Q: What does HSE06 hybrid DFT give for cesium hafnium oxide (Cs2HfO3) in Cmce?
A: The theoretical E_gap is 4.91 eV.